BPSG dielectric containing three boron and two phosphorus atoms per 14 silicon atoms (represented by Si<sub>28</sub>B<sub>6</sub>P<sub>4</sub>O<sub>75</sub>), reaction Si-O + HBr → Si-Br + H-O of one molecule with one Si-O bond, in the product state after cleavage of one typical Si–O bond (length 1.63 Å, Si–O–Si angle 141°, Si center bound to 4 O, departing O to 2 Si)
functional: r2SCAN+rVV10
remark: the glass is a bond-switching model
leaving-group distance d(Si–O_lg) at the attacked Si: 3.16 Å
distance between the attacked Si and the Br of the molecule: 2.23 Å
separation between the incoming molecule's Br and the transferred H: 2.40 Å
leaving O–transferred H separation: 0.97 Å

SiO<sub>2</sub> glass of ordinary density modelled by the bond-switching method, reaction Si-O + H2 → Si-H + H-O of one molecule with one Si-O bond, in the product state after cleavage of one typical Si–O bond (length 1.62 Å, Si–O–Si angle 127°, Si center bound to 4 O, departing O to 2 Si)
functional: r2SCAN+rVV10
remark: the glass is a bond-switching model
leaving-group distance d(Si–O_lg) at the attacked Si: 3.28 Å
distance of the molecule's attacking hydrogen atom from the attacked silicon atom: 1.46 Å
distance of the transferred hydrogen from the incoming molecule's attacking hydrogen: 2.27 Å
leaving O–transferred H separation: 0.97 Å

amorphous MgSiO<sub>3</sub> network, reaction Si-O + HBr → Si-Br + H-O of one molecule with one Si-O bond, FS, typical bond of 1.73 Å, Si bonded to 4 O, leaving O to 2 Si and 1 Mg at 120° and 132° to it
functional: r2SCAN+rVV10
remark: a learned potential made the glass; other bonds change too; the molecule falls apart with no barrier
leaving-group distance d(Si–O_lg) at the attacked Si: 3.22 Å
distance between the attacked Si and the Br of the molecule: 2.29 Å
separation between the incoming molecule's Br and the transferred H: 1.98 Å
leaving O–transferred H separation: 0.97 Å

amorphous HfSiO<sub>4</sub> network, reaction Si-O + NH3 → Si-NH2 + H-O of one molecule with one Si-O bond, 1.59 Å Si–O bond, the one site taken for a low TS, attacked Si neighbours 4 O, leaving O neighbours 1 Si and 1 Hf, 117° to the bond, IS with the molecule adjacent
functional: r2SCAN+rVV10
remark: a learned potential made the glass; other bonds change too
leaving-group distance d(Si–O_lg) at the attacked Si: 1.61 Å
distance between the attacked Si and the N of the molecule: 3.11 Å
separation between the incoming molecule's N and the transferred H: 1.03 Å
leaving O–transferred H separation: 1.85 Å